Simulation summary

fcc Ir(100) under a thin melt-quenched TiN layer, layer of 44 atoms per nm², mean of 2 samples, 118 Å² surface cell
functional: PBEsol + Boltzmann transport
remark: the same calculation in r2SCAN missed its lab check; a learned potential made the layer; so thin a layer can crystallize, which makes the result depend on the cell
drift-momentum loss fraction 1 − p on electron scattering (specular = 0): 0.681
surface-scattering contribution to the resistivity–thickness product per surface, thick-film limit: 5.00 μΩ cm nm

amorphous InGaZnO4 (cooled at 270 K/ps), O atom (bonded to 2 In and 1 Ga; 3.01 Å from the defect) at interstitial H (charge +1; as a hydroxyl; nearest metals Zn at 2.6 Å, Ga at 2.7 Å, In at 2.7 Å, Zn at 2.7 Å and Zn at 2.8 Å)
functional: r2SCAN
remark: not checked against measurements; a learned potential made the glass; without the cell's charged background, about 0.2 eV higher per unit of positive charge; with the core hole its sign may differ
O 1s XPS binding energy shift (initial-state approximation) referenced to the mean of all O sites in the defect-free film: -0.01 eV
initial-state chemical shift of the O 1s XPS binding energy from the same atom's defect-free value: -0.05 eV

gas-phase negative ion formation via e⁻ + YCl2I → YCl2⁻ + I
functional: PBE0-D3(BJ)//ωB97X-D3(BJ)
remark: not checked against measurements
thermodynamic energy threshold E_thr at 0 K: 2.48 eV

boron-doped TiO2 anatase (2 B in place of titanium and 1 vacant oxygen site in 16 formula units), lowest-energy configuration found, relaxed to zero stress, space group P-1, parent anatase axes with a ≤ b
functional: r2SCAN+rVV10
remark: this method missed its lab check
soft-mode frequency (E ∥ a): 272 1/cm
soft-mode frequency ωs in the b direction: 216 1/cm
frequency of the c-polarised soft phonon: 316 1/cm
soft-mode dielectric strength normalised to the sum over all polar phonons (E ∥ a): 0.10
soft-mode fraction of the ionic dielectric constant along b: 0.22
c-axis soft-mode contribution normalized to the c-axis ionic dielectric constant: 0.14

gallium-doped wurtzite Al0.83Sc0.17N (16.7% of cation sites), cell relaxed to zero stress, single Al32Sc8Ga8N48 SQS, lowest-energy polarization inversion path found with no imposed uniformity, 48 f.u.
functional: LDA
remark: not checked against measurements
energy barrier for polarization reversal: 79.7 meV per formula unit

surface reaction SiCl2OCH(CH2N(CH3)2)(CH3)(ads) → dmap(ads) + SiCl2(ads) on Ni/Si-terminated NiSi(111), dmap: 1-dimethylamino-2-propoxide
functional: optB88-vdW//rev-vdW-DF2
remark: not checked against measurements
reaction energy for separately adsorbed reactants and products: -0.30 eV

boron-doped wurtzite GaN (16.7% of cation sites), (0001) layer biaxially strained by 0%, one Ga40B8N48 quasirandom cell, no configurational averaging
functional: r2SCAN
remark: not checked against measurements
clamped static relative permittivity perpendicular to the c axis: 10.04
εzz (static, z ∥ c) at constant strain: 11.77

clean Si(001)-(2×1) surface, band of the antisymmetric deformation of CH3 bonded to Si (2 modes per cell) at the reacting site after the step SiH3CH3(g) → SiH2CH3* + H* (at neighbouring atoms of two dimers in one row (bare Ge and bare Ge)), in-plane cell area of 2.4 nm²
functional: r2SCAN+rVV10
remark: the product may have lower forms
intensity-weighted band center in the harmonic approximation: 1434 1/cm
harmonic frequency with H replaced by D: 1035 1/cm

gaseous SnH3(OSiMe3), name: trihydrido(trimethylsiloxo)tin
functional: ωB97M-V without VV10//ωB97X-D3(BJ)
dipole moment μ: 1.20 D

Si impurity replacing Zr at the 180° DW on (100) in the polar o-phase (Pca2_1) of ZrO2, defect of charge 0 at (0, 0, 0) in paraelectric parent coordinates, one per 51 Å² of wall, tetragonal pattern unreversed, polar layers unshifted, oxygen staying within its cation tetrahedron as the wall advances
functional: LDA on r2SCAN+rVV10 geometries
remark: not checked against measurements; depends on the cell's width
domain-wall motion barrier without the defect, for the same wall area: 0.186 eV

Al(CH3)3F(ads) → Al(CH3)2F(ads) + CH3(ads) on γ-TiAl(110) with Al termination
functional: optB88-vdW//rev-vdW-DF2
remark: the same calculation in rev-vdW-DF2 missed its lab check
Ea from the adsorbed reactant: 0.18 eV

GaN(0001) surface with hydrogen adatoms, reaction H* + H* → H2(g) (recombinative desorption) at two neighbouring top atoms (Ga-H and Ga-H), 0.75 ML H coverage, 1.05 nm² surface cell
functional: transition-state theory on rev-vdW-DF2//r2SCAN+rVV10
remark: r2SCAN+rVV10 missed its lab check on barriers
base-10 logarithm of the barrier-crossing rate constant in s⁻¹ at 700 °C: 2.1
base-10 logarithm of the barrier-crossing rate constant in s⁻¹ at 900 °C: 4.2
base-10 logarithm of the barrier-crossing rate constant in s⁻¹ at 1100 °C: 5.8

gas-phase dissociative ionization e⁻ + BH2(OSiMe3) → BH(OSiMe3)⁺ + H + 2 e⁻
functional: B2GP-PLYP-D3(BJ)//ωB97X-D3(BJ)
remark: not checked against measurements
thermodynamic energy threshold E_thr at 0 K: 9.83 eV

tetragonal Mg2Rh (I4/mmm, No. 139)
functional: r2SCAN
remark: not checked against measurements
SF,open/SF,total: 97 %
fraction of the total Fermi surface area in closed hole pockets: 3 %

free-standing (100) film of 3 cation layers cut from body-centred tetragonal (P42/mnm) AlN, clean slab, indexed to a 5.3 × 5.3 × 3.1 Å bulk cell
functional: one-shot HSE06 on r2SCAN+rVV10 orbitals and geometries
remark: not checked against measurements; the k-mesh can miss a band edge
χ (bulk CBM, two-surface average): 1.47 eV

Si4O5N2 in non-crystalline form, one Ar atom
functional: rev-vdW-DF2 on r2SCAN+rVV10 geometries
remark: not checked against measurements; a learned potential made the glass
median permeation barrier over 5 cells (highest point on the lowest-barrier path through the glass, relative to the free gas): 2.15 eV
activation energy for diffusion, from the most stable site to the top of the easiest path through the glass (median of 5 cells): 2.38 eV